DFT results

| Crystal | Symmetry | Case | Theory | Remark | Harmonic average of the effective mass of holes over crystal directions [m_0] |
|---|---|---|---|---|---|
| Ge1 Mg1 O3 | R3 | -1.2% biaxial strain parallel to (0001) | GGA-PBEsol | doubtful | 2.384 |